compound & space group & system & method & result \\
\hline
YTeO3(NO3) & Cmce & - & r²SCAN+rVV10 & high-frequency edge of the phonon DOS 1562 cm⁻¹; highest long-wavelength LO phonon frequency ω_LO 1562 cm⁻¹; phonon band centre 449 cm⁻¹; first-moment Debye temperature 861 K; largest gap in the phonon spectrum 241 cm⁻¹; E_ZPE 83.4 meV per atom \\
La3Y13O24 & C2 & conduction-band electrons & HSE06+SOC & Seebeck coefficient α for a doping density of 1e+18/cm³ at 300 K -421 μV/K; Seebeck coefficient α for a doping density of 1e+19/cm³ at 300 K -229 μV/K; Seebeck coefficient α for a doping density of 1e+20/cm³ at 300 K -77 μV/K; Seebeck coefficient α for a doping density of 1e+21/cm³ at 300 K -7 μV/K \\